Computed values

At the LAK + Boltzmann transport with a constant mean free path level, hexagonal IrLi (P-6m2, hexagonal) (structure optimized with r2SCAN) (remark: not checked against measurements) shows a transverse orbital magnetoresistance Δρ/ρ at Bλ = 100 T nm (averaged over three axes) of 0.34 %, a transverse orbital magnetoresistance Δρ/ρ at Bλ = 1000 T nm (averaged over three axes) of 14 %, a longitudinal orbital magnetoresistance Δρ/ρ at Bℓ = 100 T nm, averaged over three axes of 0.17 % and a longitudinal orbital magnetoresistance Δρ/ρ at Bℓ = 1000 T nm, averaged over three axes of 1.2 %.